According to DFT-r2SCAN, the aluminum arsenide (110) surface has a VBM depth below vacuum of 5.61 eV. Measurements on AlAs (F-43m) find an ionisation energy of 6 eV.
At the DFT-r2SCAN level, ZrFe₃ in Pm3̄m, #221 shows an atomic volume of 14.1 Å^3/atom.
At the DFT-r2SCAN level, Pt₂Ge in I4/mmm, #139 shows an E_form of -0.43 eV/atom.
At the DFT-HSE06 level, MgBeTe₂ in I4̄2d, #122 shows a calculated direct gap Eg^dir of 2.90 eV and a calculated band gap with SOC of 2.61 eV.
According to DFT-r2SCAN, the NaTmGeO₄ (010) surface in Pnma, #62 (remark: 4f levels left out) has a VBM depth below vacuum of 6.00 eV.
According to Eliashberg theory (on r2SCAN's linear response, with PBEsol's spin-orbit correction), scandium monotelluride in P6₃/mmc, #194 has a product λ⟨ω²⟩ of EPC constant and mean square phonon frequency of 108.9 meV² and a logarithmic average phonon frequency ω_log in r2SCAN, including any spin-orbit correction of 13.4 meV.
According to DFT-r2SCAN, Ba₂Pd(AsO₄)₂ in C2/m, #12 has a mass density of 4.79 g/cm^3, an energy above the convex hull of competing phases of 13 meV per atom and an E_coh per atom of 4.82 eV/atom.
At the DFT-r2SCAN level, neodymium gallate in P6₃cm, #185 (remark: 4f moments left out) shows a net magnetic moment μ of 0.00 Bohr magnetons per atom.